Computed values

OFR2 predicts that Hf3Pd4Si4 [Immm] has an electronic DOS in a window of about ±0.4 eV centered on the Fermi energy of 0.330 states/eV per atom.
TASK predicts that rhombohedral CaY3Al8 [R3m] (-3% biaxial strain in the (0001) plane, other dimensions held) has an electronic DOS in a window of about ±0.4 eV centered on the Fermi energy of 0.442 states/eV per atom.